First-principles data

formula  system  theory  remark  ionization potential [eV]
Br1 Ge2 I1 P2 Sn2  2D form, ε_biax = -1.5% in plane  GGA-PBE  doubtful  5.04
BiSbS3  sheet  GGA-PBEsol  doubtful  6.03